Compound, System, Functional, Minimum adsorbate–surface Al–Cu distance [Å], Minimum Al-Al bond length between adsorbate and surface [Å], Minimum adsorbate–surface O–Al distance [Å], Length of the longest C-C bond within the adsorbed species [Å], Al–O bond distance in the adsorbate [Å], C–O bond distance in the adsorbate [Å]
Al(dmap)I adsorbed on Al/Cu-terminated θ-CuAl2(101), dmap: 1-dimethylamino-2-propoxide, rev-vdW-DF2, 2.33, 2.88, 1.89, 1.54, 1.88, 1.46